Computed values

[r2SCAN] CrB-type ThIr: elastic constant C44 = 41.5 GPa, elastic constant C55 = 41.0 GPa, elastic constant C66 = 2.4 GPa
[HSE06] Tl2MnCl4 (space group P21/m): calculated band-gap energy = 4.34 eV
[r2SCAN+rVV10] FrBaAsSe4 (space group P21/m): atomic volume = 34.2 Å³/atom
[r2SCAN] LuNiGe2 (space group Cmcm): interband ε_2 at 3 eV = 14, interband ε_2 at 5 eV = 12